Task: estimate the DFT-PBEsol result for Cs2I6Po (#87) (+4.5% biaxial strain in the (001) plane, other dimensions held).
Answer: relative permittivity ε_r (electronic contribution, averaged over directions) 4.709, orientationally averaged refractive index in the long-wavelength limit 2.170 and signed birefringence (n_ε − n_ω) 0.012

Q: What does PET-OMat-S (machine-learned potential) give for Ba2LiAuAs2 (barium lithium gold arsenide) (#187) (-2% biaxial strain in the (10-10) plane)?
A: The atomic volume is 27.2 Å³ per atom.

Task: estimate the DFT-HSE06 result for intermetallic Ta2V3 (#69).
Answer: atomic volume 15.2 Å³ per atom

Task: estimate the DFT-r2SCAN result for Hg2S4SeZn3 (#119).
Answer: calculated VBM–CBM gap 0.71 eV